First-principles data

r2SCAN+rVV10//rev-vdW-DF2 gives the Langmuir–Hinshelwood step ZnCl(a) + H(a) → Zn(a) + HCl(a) on the (111) face of Ir (remark: this method puts whole depositions too far uphill) a reaction energy (each species adsorbed separately) of 1.55 eV.

optB88-vdW//r2SCAN+rVV10 predicts that the reaction O-[C3H9Si]* + WCl5 → O-WCl4* + [C3H9Si]Cl at a full inhibitor layer of (dimethylamino)trimethylsilane (bound by SiMe3(NMe2) + H* → SiC3H9* + C2H7N; 2.8 per nm²), less one molecule per cell, on a-SiO2 slab with 4.1 surface OH per nm² (lateral cell area: 1.45 nm²) (remark: not checked against measurements; one patch of a glass that a learned potential made; the slab has a lower form) has a reaction energy (from the separated reactants to the adsorbed products) of -0.57 eV and a reaction energy (from the separated reactants to the separated products) of -0.03 eV.

optB88-vdW//r2SCAN+rVV10 gives the reaction [C4H9S]* + MoCl5 → Cl* + [C4H9S]MoCl4 at a full inhibitor layer of butanethiol (bound by BuSH + OH* → C4H9S* + H2O; 5.7 per nm²) on wurtzite-type CoO(0001) surface with a bridging OH coverage of 5.7 nm⁻² (model of the native oxide of Co) (lateral cell area: 1.40 nm²) (remark: not checked against measurements; other bonds change too; the separated products may be too high; this method nearly closes the oxide's gap) a reaction energy (from the separated reactants to the separated products) of -0.02 eV.

optB88-vdW//r2SCAN+rVV10 gives the reaction HfCl4 → HfCl3* + Cl* on (2×1) oxygen-covered Mo(110) surface (½ ML in threefold sites) (lateral cell area: 1.12 nm²) (remark: not checked against measurements) a reaction energy (from the separated reactants to the adsorbed products) of -2.35 eV.